Computed values

Ir3GaB2 in No. 119; r²SCAN; volumetric mass density 15.58 g/cm^3; energy relative to competing phases 87 meV/atom; crystal binding energy relative to isolated atoms 6.31 eV atom⁻¹; DOS(E_F) 0.26 per eV per atom
NpO3F in No. 71, (0 0 1)-oriented surface; r²SCAN+rVV10; ionisation energy I at the semilocal level 8.51 eV; electron affinity (semilocal DFT) 7.23 eV
lead in No. 225, (0 0 1)-oriented surface; r²SCAN; electron work function 3.9 eV [experiment: Pb (Fm-3m): work function = 4 eV (approximate value)]
PrNiIn in No. 12, no spin; r²SCAN (remark: 4f levels left out); computed bandgap energy 0.0 eV
TlAsS3 in No. 71; r²SCAN+rVV10; cell volume per atom 25 Å^3/atom
LuRu2Ge2 in No. 139; r²SCAN+rVV10; cell volume per atom 17 Å^3/atom
KLuTiO4 in No. 62; r²SCAN; net magnetic moment μ 0.0 Bohr magnetons per atom
Sr-adjacent fourfold vacancy in the HfO2 lattice at a Δμ(O) of −1.9 eV; HSE06 (remark: Fermi level 2 eV below the conduction edge); E_form 3.62 eV